Calculated properties

r²SCAN with semicore states gives an In atom (bonded to 6 O at 2.08 to 2.64 Å) in InGaZnO₄ in a low-density amorphous state at 4.75 g/cm³ (defect-free quenched configuration #6) (remark: such values missed their lab check, which had only other elements; a learned potential made the glass; the sign means little, as η is near 1) a quadrupole coupling C_Q of ¹¹⁵In of 222 MHz.